formula	case	method	remark	Cl interstitial(cy) migration barrier along [-101] [eV]	Cl interstitial(cy) migration barrier along [1-21] [eV]
interphase-boundary diffusion of Cl along coincidence-matched Cu(111)/β-Si₃N₄(0001)	matched at 9:1 surface cells, rotated by 0°, Si3N4 strained by -0.3% and -0.3%	RPBE	the same calculation in r2SCAN missed its lab check; an idealized interface; may depend on the cell's width	1.12	1.12